Simulation summary

When substitutional P at the Se site in a freestanding 2H-WSe2 monolayer under a compressive biaxial strain of 2% is calculated with rev-vdW-DF2 (remark: depends on the cell's size; a carrier spreads over the cell; such values missed their lab check), the acceptor ionization energy (0/−1) is 0.43 eV, the transition level ε(0/−1) measured down from the CBM is 1.12 eV and the defect level ε(0/-1) with respect to the vacuum level is -4.81 eV.

We ran HSE on a defect pair of a tungsten atom occupying a hafnium lattice site and hydrogen in an interstitial position in monoclinic HfO2 (P21/c, monoclinic) (net spin 1 μB at charge +2 and 2 μB at charge +1, in a metastable form at charge +1) (remark: the pair isn't bound at some charges) and found that its transition level ε(+2/+1) measured from the VBM is 3.29 eV and its transition level ε(+2/+1) measured down from the CBM is 2.43 eV.

We ran HISS on a fluorine atom occupying an oxygen lattice site in alpha-Al2O3 (R-3c, rhombohedral) (net spin 1 μB at charge 0 and 0 μB at charge -1) (remark: one charge is never the lowest (negative U); it has rearranged away from the named sites; this method missed its lab check) and found that its acceptor ionization energy (0/−1) is 7.81 eV and its transition level ε(0/−1) measured down from the CBM is 1.63 eV.

When a rhodium atom occupying an indium lattice site in ordered In0.25Al0.75P (P-43m, cubic) (an ordered alloy) is calculated with r2SCAN with HSE06 band edges (remark: less sure for a partly filled d or f shell; a charge may not be stable; the host's gap may be too narrow), the transition level ε(−1/−2) measured from the VBM is 2.38 eV and the transition level ε(−1/−2) measured down from the CBM is 0.03 eV.